Calculated properties

| Compound | System | Theory | Remark | Result |
|---|---|---|---|---|
| alpha-Al2O3 | Ge_Al defect, charge 0, spin 1/2, about C3 symmetry, nucleus: Al with 6 O at 1.84 to 1.99 Å, 3.46 Å from the atom with the most spin, mean of 3 alike | HSE | this charge is never the stable one | ²⁷Al C_Q -3.19 MHz; η_Q 0.70; spin density integrated over the atom's Voronoi cell 0.002 electrons; spin-up minus spin-down p occupation in the atom's PAW sphere 0.001 electrons; N_d↑ − N_d↓ in the atom's PAW sphere 0.001 electrons |
| wurtzite AlN | C_N–H_i center, charge +1, spin 1/2, about Cs symmetry, nucleus: Al with 3 N at 1.87 to 1.88 Å and 1 C at 2.00 Å, 2.0 Å from the atom with the most spin | PBEsol on HSE06 geometries | - | ²⁷Al C_Q 6.48 MHz; spin density integrated over the atom's Voronoi cell 0.000 electrons |